First-principles data

HSE06+D3(BJ) gives Bi2Te3 [C2/m] (remark: doubtful: it includes the strain energy of another functional's geometry) an enthalpy of formation of -0.22 eV per atom. Measurements on Bi2Te3 (R-3m) find a formation enthalpy of -77.4 kJ/mol, or -0.16 eV/atom (298 K).

HSE06 gives orthorhombic ordered CuIn₀.₂₅Ga₀.₂₅Al₀.₅S₂ [Amm2] an enthalpy of formation of -0.81 eV per atom.

HSE06 predicts that rhombohedral Ga₃ZnCo₄ [R3̄m] has an enthalpy of formation of -0.02 eV per atom.

MS0 gives tetragonal ZnLa₂Sb₄ [P4̄m2] an enthalpy of formation of -0.86 eV per atom.

MACE-MPA-0 (machine-learned potential) gives rhombohedral Mg₇Pd₂Y₃ [R3̄m] an enthalpy of formation of -0.29 eV per atom.

PBEsol predicts that monoclinic Y₆CSb₂S₃ [C2/m] has an enthalpy of formation of -1.48 eV per atom.

rev-vdW-DF2 gives tetragonal WLi₂S₄ [I4̄2m] an enthalpy of formation of -0.94 eV per atom.

MACE-MPA-0 (machine-learned potential) gives orthorhombic Ir₃Co₄Ru [Pmmm] an enthalpy of formation of 0.08 eV per atom.

rev-vdW-DF2 predicts that trigonal HfSi₂C₃ [P3m1] has an enthalpy of formation of 0.46 eV per atom.

PBEsol predicts that rhombohedral Ru₂LuLaO₆ [R3] has an enthalpy of formation of -2.04 eV per atom.

MACE-MPA-0 (machine-learned potential) predicts that trigonal Cd₃Sn₃Se₅Te [P3m1] has an enthalpy of formation of -0.43 eV per atom.

r2SCAN+rVV10 gives trigonal Sc₃InN₃Sb [P3m1] an enthalpy of formation of -1.31 eV per atom.

N12 gives Ba2CaB2Se6 [C2/m] an enthalpy of formation of -1.07 eV per atom.

r2SCAN-L gives tetragonal CuCaAs [I4₁md] (remark: doubtful: it includes the strain energy of another functional's geometry) an enthalpy of formation of -0.83 eV per atom.

HSE06 gives La6Sb3PSe2 [C2/m] an enthalpy of formation of -1.81 eV per atom.

revTPSS predicts that tetragonal potassium pentachlorooxomolybdate(V) (K₂MoOCl₅) [I4mm] (remark: doubtful: it includes the strain energy of another functional's geometry) has an enthalpy of formation of -1.57 eV per atom.

rVV10 gives C22H24Se4 [P-1] (remark: doubtful: the cell isn't fully relaxed) an enthalpy of formation of -0.05 eV per atom.

PBEsol gives rhombohedral GaNi₂BiO₆ [R3] an enthalpy of formation of -1.12 eV per atom.

rev-vdW-DF2 predicts that rhombohedral Sb₄S₃ [R3̄m] has an enthalpy of formation of -0.22 eV per atom.

TM gives orthorhombic InB₃N₂Sb₂ [Pmm2] (remark: doubtful: it includes the strain energy of another functional's geometry) an enthalpy of formation of 0.91 eV per atom.

LAK predicts that rhombohedral BiSc₂SbO₆ [R3] (remark: doubtful: it includes the strain energy of another functional's geometry) has an enthalpy of formation of -2.62 eV per atom.

GAM predicts that LuGe3 [Cmcm] (remark: doubtful: it relaxed to a cell whose proportions differ from the given one's by over 8%) has an enthalpy of formation of -0.19 eV per atom.

r2SCAN+D3(BJ)-ATM gives C7H4Br2Se [P21/m] an enthalpy of formation of 0.12 eV per atom.

PBEsol gives rhombohedral CdSnPb₂Te₄ [R3̄m] an enthalpy of formation of -0.32 eV per atom.

r2SCAN predicts that RbLuTe2 [P63/mmc] has an enthalpy of formation of -1.58 eV per atom.

HSE06 predicts that monoclinic Al₂B₄SbAs₅ [Cm] (remark: doubtful: it includes the strain energy of another functional's geometry) has an enthalpy of formation of 0.01 eV per atom.

rMS-RPBEl gives In2Al5P6As [R3m] (remark: doubtful: it includes the strain energy of another functional's geometry) an enthalpy of formation of -0.49 eV per atom.

PBEsol gives La2Ir3GaSi4 [P-4m2] an enthalpy of formation of -0.91 eV per atom.

SOGGA predicts that rhombohedral InB₆As₇ [R3] has an enthalpy of formation of 0.10 eV per atom.

SevenNet-l3i5 (machine-learned potential) predicts that hexagonal ScCsS₂ [P6₃/mmc] has an enthalpy of formation of -1.69 eV per atom.

LDA predicts that triclinic C₁₂H₁₀Cl₂HgN₂O₄ [P1̄] (remark: doubtful: it includes the strain energy of another functional's geometry) has an enthalpy of formation of -0.44 eV per atom.

PBEsol gives KB2SbO6 [R-3] an enthalpy of formation of -2.13 eV per atom.